First-principles data

Compound & Space group & Method & Remark & ω$_{max}$(Γ) [cm^-1] \\
\hline
GeSiW & I4mm & PBE & without LO-TO splitting & 357 \\